First-principles data

Calculations on the band of the O-H stretch of OH bonded to Si (2 modes per cell) at the reacting site before the step O-H* + InMe3 → O-InMe2* + CH4 on (101) surface of α-cristobalite SiO2 with 4.9 Q³ silanols/nm² (1.6 nm² cell) with r2SCAN+rVV10 (remark: such values missed their lab check in r2SCAN+rVV10) yield an intensity-weighted average harmonic wavenumber of 3773 cm^-1, a 0→1 transition wavenumber (Morse oscillator estimate) of 3582 cm^-1 and a harmonic wavenumber after deuteration (H → D) of 2747 cm^-1. Calculations on the band of the skeletal bend at N bonded to two C and Hf (mixed with the skeletal bend at Hf bonded to three N and Si; the higher in wavenumber of 2 such; 2 modes per cell) at the reacting site after the step Si-H* + Hf(NEtMe)4 → Si-Hf(NEtMe)3* + HNEtMe on 2×1-reconstructed (100) face of silicon with one hydrogen atom chemisorbed on every dimer atom (1.2 nm² cell) with r2SCAN+rVV10 (remark: the product may have lower forms) yield an intensity-weighted average harmonic wavenumber of 428 cm^-1 and a harmonic wavenumber after deuteration (H → D) of 382 cm^-1. With r2SCAN, we obtain for the carbon-hafnium pair (C_{Si}–Hf_{Si}) in β-silicon nitride (charge +1, C1 symmetry, local vibrational mode: the highest of 3, mainly a stretch of N-C) a harmonic frequency ω of 1362 cm^-1, an ω_harm (¹²C → ¹³C at the defect's C) of 1329 cm^-1 and a harmonic frequency ω with nitrogen-15 substituted for one nitrogen-14 atom at a distance of 1.35 Å from the defect's carbon of 1350 cm^-1. With HSE06 at r2SCAN's lattice, we obtain for the sulfur-silicon pair (S_{O}–Si_{Hf}) in monoclinic hafnium oxide (charge 0, at a 4-fold site of O, C1 symmetry, local vibrational mode: the only one, mainly a stretch of O-Si) (remark: its lab check passed, but had no case like this; may lie within the host's longitudinal optical band) a harmonic frequency ω of 859 cm^-1. Calculations on the band of the symmetric Si-C stretch of CH3 bonded to Si (mixed with the skeletal bend at Al bonded to six O; one mode per cell) at the reacting site after the step O-H* + SiMe3Cl → O-SiMe3* + HCl on hydroxylated α-Al2O3(0001), with 15.3 bridging OH per nm² (1.4 nm² cell) with rev-vdW-DF2 (remark: such values missed their lab check in r2SCAN+rVV10; the product may have lower forms; less sure, as it couples to atoms that were held) yield a harmonic frequency ω of 625 cm^-1.